Calculated properties

Task: estimate the Meep, on r2SCAN+U with the gap of HSE06 result for starovaite (Cu$_{5}$KO$_{13}$V$_{3}$).
Answer: wire-grid extinction ratio at 193 nm 33.9 dB and wire-grid transmittance at 193 nm 28 %

Q: What does Meep, on r2SCAN with the gap of HSE06 give for Ga$_{3}$PSe$_{3}$ [Pmn2$_{1}$]?
A: The wire-grid extinction ratio at 193 nm is 24.8 dB and the wire-grid transmittance at 193 nm is 32 %.

Q: What does Meep, on r2SCAN with the gap of HSE06 give for O$_{7}$Sr$_{3}$Zr$_{2}$ [Cmcm]?
A: The wire-grid extinction ratio at 193 nm is 17.4 dB and the wire-grid transmittance at 193 nm is 29 %.

Task: estimate the Meep, on r2SCAN result for Ag$_{2}$Ca$_{3}$In$_{9}$ [Immm].
Answer: wire-grid extinction ratio at 193 nm 4.3 dB and wire-grid transmittance at 193 nm 25 %

Task: estimate the Meep, on r2SCAN+U with the gap of HSE06 result for francisite-type ClCu$_{3}$O$_{8}$Se$_{2}$Y.
Answer: wire-grid extinction ratio at 193 nm 12.5 dB and wire-grid transmittance at 193 nm 49 %

Q: What does Meep, on r2SCAN with the gap of HSE06 give for Sc7Cl12 [R-3]?
A: The wire-grid extinction ratio at 193 nm is 12.6 dB and the wire-grid transmittance at 193 nm is 49 %.

Q: What does Meep, on r2SCAN+U with the gap of HSE06 give for Y3VO6 [Cmc21]?
A: The wire-grid extinction ratio at 193 nm is 9.6 dB and the wire-grid transmittance at 193 nm is 50 %.

Q: What does Meep, on r2SCAN with the gap of HSE06 give for LaLiNdO$_{6}$Sb [P$\bar{1}$]?
A: The wire-grid extinction ratio at 193 nm is 4.9 dB and the wire-grid transmittance at 193 nm is 63 %.

Q: What does Meep, on r2SCAN give for Ag$_{2}$Au$_{3}$Zn$_{3}$ [P4mm]?
A: The wire-grid extinction ratio at 193 nm is 11.0 dB and the wire-grid transmittance at 193 nm is 23 %.

Task: estimate the Meep, on r2SCAN+rVV10 result for InSb2Te4 [R-3m].
Answer: wire-grid extinction ratio at 193 nm 11.3 dB and wire-grid transmittance at 193 nm 23 %

Task: estimate the Meep, on r2SCAN result for CoLa$_{6}$Pb$_{2}$ [Fm$\bar{3}$m].
Answer: wire-grid extinction ratio at 193 nm 6.1 dB and wire-grid transmittance at 193 nm 27 %

Q: What does Meep, on r2SCAN give for As$_{5}$Y$_{6}$ [C2/m]?
A: The wire-grid extinction ratio at 193 nm is 21.5 dB and the wire-grid transmittance at 193 nm is 29 %.

Task: estimate the Meep, on r2SCAN result for YCu3Ru4O12 [Im-3].
Answer: wire-grid extinction ratio at 193 nm 28.9 dB and wire-grid transmittance at 193 nm 31 %

Task: estimate the Meep, on r2SCAN with the gap of VASP's r2SCAN result for Ho$_{6}$O$_{12}$Ta [R$\bar{3}$] (gap: own, wavelength: 193, period: 100, width: 30, height: 150).
Answer: wire-grid extinction ratio at 193 nm 18.7 dB and wire-grid transmittance at 193 nm 38 %

Q: What does Meep, on r2SCAN give for AsCu$_{3}$SSe$_{3}$ [Cm]?
A: The wire-grid extinction ratio at 193 nm is 29.5 dB and the wire-grid transmittance at 193 nm is 27 %.

Task: estimate the Meep, on r2SCAN+rVV10 with the gap of HSE06 result for spinel N$_{4}$Sn$_{3}$ [Fd$\bar{3}$m].
Answer: wire-grid extinction ratio at 193 nm 45.4 dB and wire-grid transmittance at 193 nm 16 %